Simulation summary

Calculations on a surface Ru atom (bonded to H and 9 Ru, and to Si of the adsorbate; 0.1 Å above the adsorbate-free surface's top heavy atom) beside reacted SiHCl3 (split into Cl2Si (on Ru), H (on Ru) and Cl (on Ru)) on bare Ru(0001) (coverage 0.99 per nm²) with r2SCAN ΔSCF on r2SCAN+rVV10 geometries (remark: its lab check passed, but had no case like this; other products may be lower) yield a binding energy of the Ru 3d5/2 photoemission line (zero at the Fermi level, calibrated using one measured line) of 279.65 eV, a Ru 3d5/2 core-level shift with respect to the substrate line of -0.35 eV, an initial-state term of ΔE<sub>B</sub>(Ru 3d5/2) relative to the substrate line of -0.38 eV and a relaxation contribution to the Ru 3d5/2 chemical shift with respect to the substrate peak of 0.03 eV.